First-principles data

## Zn2Cd2SSeTe2 (Fmm2)
r2SCAN+D3(BJ) results
remark: doubtful: it includes the strain energy of another functional's geometry
mixing enthalpy with respect to I$\bar{4}$2m Cd$_{4}$SSeTe$_{2}$ and I$\bar{4}$2m Zn$_{4}$SSeTe$_{2}$: 13.30 meV atom⁻¹